DFT results

Within DFT-r2SCAN, CdNa6O4 (P63mc) is found to have a magnetic moment of 0.0 μB/atom.

AsTeI (P-3m1) was studied in r²SCAN+rVV10 with independent particles and HSE06's gap, at long wavelengths, where its long-wave birefringence by independent particles equals 0.471 and its long-wave refractive index by independent particles equals 3.97.